DFT results

| Compound | Symmetry | System | Functional | Remark | Result |
|---|---|---|---|---|---|
| MgLi2SiS4 | I-42m | - | DFT-r2SCAN | - | single-crystal elastic constant C33 56.31 GPa; single-crystal elastic constant C44 25.70 GPa; ν_VRH 0.302; v_L (polycrystal) 6.106 km/s; transverse sound velocity v_t of the polycrystalline aggregate 3.253 km/s; elastic-constant Debye temperature T_D 398.0 K |
| InAl5As3Bi3 | P3m1 | using the InAl5As3Sb3 cell parameters | DFT-r2SCAN | - | single-crystal elastic constant C33 125.1 GPa; single-crystal elastic constant C44 27.60 GPa; ν_VRH 0.290; v_L (polycrystal) 4.379 km/s; transverse sound velocity v_t of the polycrystalline aggregate 2.381 km/s; elastic-constant Debye temperature T_D 263.4 K |
| CaZnGe | P63/mmc | - | DFT-PBEsol | - | single-crystal elastic constant C33 57.80 GPa; single-crystal elastic constant C44 40.76 GPa; ν_VRH 0.189; v_L (polycrystal) 4.894 km/s; transverse sound velocity v_t of the polycrystalline aggregate 3.031 km/s; elastic-constant Debye temperature T_D 360.9 K |
| NbIr2Al5 | I4/mmm | - | DFT-r2SCAN | - | single-crystal elastic constant C33 258.8 GPa; single-crystal elastic constant C44 108.6 GPa; ν_VRH 0.233; v_L (polycrystal) 6.077 km/s; transverse sound velocity v_t of the polycrystalline aggregate 3.587 km/s; elastic-constant Debye temperature T_D 481.0 K |
| KNaSr2Cl6 | R3 | - | DFT-PBEsol | - | single-crystal elastic constant C33 26.67 GPa; single-crystal elastic constant C44 9.89 GPa; ν_VRH 0.345; v_L (polycrystal) 3.652 km/s; transverse sound velocity v_t of the polycrystalline aggregate 1.777 km/s; elastic-constant Debye temperature T_D 190.3 K |
| Sc2CuAl3 | P3m1 | - | DFT-PBEsol | - | single-crystal elastic constant C33 89.82 GPa; single-crystal elastic constant C44 70.65 GPa; ν_VRH 0.222; v_L (polycrystal) 6.598 km/s; transverse sound velocity v_t of the polycrystalline aggregate 3.945 km/s; elastic-constant Debye temperature T_D 502.7 K |
| TiMo5Al2 | P-4m2 | - | DFT-HSE06 | - | single-crystal elastic constant C33 421.4 GPa; single-crystal elastic constant C44 95.95 GPa; ν_VRH 0.277; v_L (polycrystal) 6.906 km/s; transverse sound velocity v_t of the polycrystalline aggregate 3.836 km/s; elastic-constant Debye temperature T_D 515.3 K |
| Ta8N | P42/mnm | - | DFT-r2SCAN | - | single-crystal elastic constant C33 320.7 GPa; single-crystal elastic constant C44 90.06 GPa; ν_VRH 0.337; v_L (polycrystal) 4.545 km/s; transverse sound velocity v_t of the polycrystalline aggregate 2.251 km/s; elastic-constant Debye temperature T_D 294.8 K |
| KB2BiO6 | R-3 | - | DFT-PBEsol | - | single-crystal elastic constant C33 52.19 GPa; single-crystal elastic constant C44 18.94 GPa; ν_VRH 0.268; v_L (polycrystal) 4.478 km/s; transverse sound velocity v_t of the polycrystalline aggregate 2.522 km/s; elastic-constant Debye temperature T_D 350.5 K |
| K5PtAgO2 | P4/mmm | - | AM05 | - | single-crystal elastic constant C33 73.91 GPa; single-crystal elastic constant C44 7.50 GPa; ν_VRH 0.286; v_L (polycrystal) 3.499 km/s; transverse sound velocity v_t of the polycrystalline aggregate 1.917 km/s; elastic-constant Debye temperature T_D 208.5 K |
| Mg4Pt2PdIn | R-3m | using the Mg4Pt2PdAg cell parameters | DFT-r2SCAN | - | single-crystal elastic constant C33 228.9 GPa; single-crystal elastic constant C44 36.69 GPa; ν_VRH 0.350; v_L (polycrystal) 4.407 km/s; transverse sound velocity v_t of the polycrystalline aggregate 2.118 km/s; elastic-constant Debye temperature T_D 281.0 K |
| Mg2Sc2Cu | I4/mmm | - | DFT (LDA) | - | single-crystal elastic constant C33 58.58 GPa; single-crystal elastic constant C44 56.02 GPa; ν_VRH 0.295; v_L (polycrystal) 5.323 km/s; transverse sound velocity v_t of the polycrystalline aggregate 2.871 km/s; elastic-constant Debye temperature T_D 356.1 K |
| Ba5LiZn4 | P4/mmm | - | DFT-r2SCAN | - | single-crystal elastic constant C33 25.68 GPa; single-crystal elastic constant C44 14.03 GPa; ν_VRH 0.226; v_L (polycrystal) 2.796 km/s; transverse sound velocity v_t of the polycrystalline aggregate 1.663 km/s; elastic-constant Debye temperature T_D 166.4 K |
| PtPdTe3Se | P3m1 | - | DFT-PBEsol | - | single-crystal elastic constant C33 77.68 GPa; single-crystal elastic constant C44 30.87 GPa; ν_VRH 0.297; v_L (polycrystal) 3.511 km/s; transverse sound velocity v_t of the polycrystalline aggregate 1.886 km/s; elastic-constant Debye temperature T_D 220.9 K |
| RaSnF6 | R-3 | - | DFT-PBEsol | - | single-crystal elastic constant C33 101.3 GPa; single-crystal elastic constant C44 14.73 GPa; ν_VRH 0.236; v_L (polycrystal) 3.251 km/s; transverse sound velocity v_t of the polycrystalline aggregate 1.911 km/s; elastic-constant Debye temperature T_D 253.9 K |
| BiTl2FeO6 | R3 | - | DFT-r2SCAN | not the ground state | single-crystal elastic constant C33 143.9 GPa; single-crystal elastic constant C44 41.58 GPa; largest local magnetic moment (spin contribution) 4.016 μB; ν_VRH 0.364; v_L (polycrystal) 4.598 km/s; transverse sound velocity v_t of the polycrystalline aggregate 2.129 km/s |
| Mg4LaAl3 | P4/mmm | using the Mg4LaGa3 cell parameters | DFT-HSE06 | - | single-crystal elastic constant C33 105.2 GPa; single-crystal elastic constant C44 35.30 GPa; ν_VRH 0.268; v_L (polycrystal) 6.050 km/s; transverse sound velocity v_t of the polycrystalline aggregate 3.404 km/s; elastic-constant Debye temperature T_D 397.9 K |
| CsNa2AsSe4 | I-42m | - | DFT-r2SCAN | - | single-crystal elastic constant C33 24.30 GPa; single-crystal elastic constant C44 6.08 GPa; ν_VRH 0.320; v_L (polycrystal) 2.901 km/s; transverse sound velocity v_t of the polycrystalline aggregate 1.494 km/s; elastic-constant Debye temperature T_D 156.4 K |
| RbSrSb | P63/mmc | using the KSrSb cell parameters | DFT-r2SCAN | - | single-crystal elastic constant C33 43.58 GPa; single-crystal elastic constant C44 24.66 GPa; ν_VRH 0.229; v_L (polycrystal) 3.586 km/s; transverse sound velocity v_t of the polycrystalline aggregate 2.126 km/s; elastic-constant Debye temperature T_D 213.6 K |
| AlSe | P63mc | - | r²SCAN+D3(BJ) | - | single-crystal elastic constant C33 32.50 GPa; single-crystal elastic constant C44 7.92 GPa; ν_VRH 0.249 |
| Zr4GeC2Se | P-6m2 | - | DFT-r2SCAN | - | single-crystal elastic constant C33 292.1 GPa; single-crystal elastic constant C44 117.3 GPa; ν_VRH 0.226; v_L (polycrystal) 6.556 km/s; transverse sound velocity v_t of the polycrystalline aggregate 3.901 km/s; elastic-constant Debye temperature T_D 504.5 K |
| Hf3PtS7Se | P3m1 | - | rev-vdW-DF2 | - | single-crystal elastic constant C33 38.19 GPa; single-crystal elastic constant C44 13.79 GPa; ν_VRH 0.215 |
| V7Ir | I4/mmm | - | DFT-r2SCAN | - | single-crystal elastic constant C33 355.1 GPa; single-crystal elastic constant C44 56.59 GPa; ν_VRH 0.354; v_L (polycrystal) 6.109 km/s; transverse sound velocity v_t of the polycrystalline aggregate 2.906 km/s; elastic-constant Debye temperature T_D 411.8 K |
| LuZnGe | P63/mmc | using the LaZnGe cell parameters | DFT-PBEsol | - | single-crystal elastic constant C33 67.53 GPa; single-crystal elastic constant C44 22.49 GPa; ν_VRH 0.186; v_L (polycrystal) 3.201 km/s; transverse sound velocity v_t of the polycrystalline aggregate 1.989 km/s; elastic-constant Debye temperature T_D 231.8 K |
| BeCN2 | I-42d | - | BEEF-vdW | - | single-crystal elastic constant C33 395.6 GPa; single-crystal elastic constant C44 44.44 GPa; ν_VRH 0.285; v_L (polycrystal) 9.015 km/s; transverse sound velocity v_t of the polycrystalline aggregate 4.940 km/s; elastic-constant Debye temperature T_D 768.2 K |
| InSbSe2Te | P3m1 | - | r²SCAN+D3(BJ) | - | single-crystal elastic constant C33 43.49 GPa; single-crystal elastic constant C44 10.49 GPa; ν_VRH 0.296 |
| LaPt12B6 | R-3m | - | DFT-PBEsol | - | single-crystal elastic constant C33 296.1 GPa; single-crystal elastic constant C44 68.13 GPa; ν_VRH 0.336; v_L (polycrystal) 3.870 km/s; transverse sound velocity v_t of the polycrystalline aggregate 1.923 km/s; elastic-constant Debye temperature T_D 268.2 K |
| ZnCN2 | P63/mmc | - | DFT-HSE06 | - | single-crystal elastic constant C33 406.1 GPa; single-crystal elastic constant C44 10.17 GPa; ν_VRH 0.378 |
| Na2TiN2 | P-3m1 | - | HISS | - | single-crystal elastic constant C33 23.05 GPa; single-crystal elastic constant C44 1.22 GPa; ν_VRH 0.281 |
| Co4Ga3Al | R-3m | - | DFT-r2SCAN | - | single-crystal elastic constant C33 384.8 GPa; single-crystal elastic constant C44 89.31 GPa; ν_VRH 0.284; v_L (polycrystal) 6.285 km/s; transverse sound velocity v_t of the polycrystalline aggregate 3.452 km/s; elastic-constant Debye temperature T_D 508.6 K |
| C4Cl3CoO4Ge | R3 | using the C4Cl3CoO4Si cell parameters | rVV10 | - | single-crystal elastic constant C33 33.51 GPa; single-crystal elastic constant C44 5.59 GPa; ν_VRH 0.330 |
| HgSiS | P3m1 | - | rev-vdW-DF2 | - | single-crystal elastic constant C33 29.02 GPa; single-crystal elastic constant C44 0.81 GPa; ν_VRH 0.342 |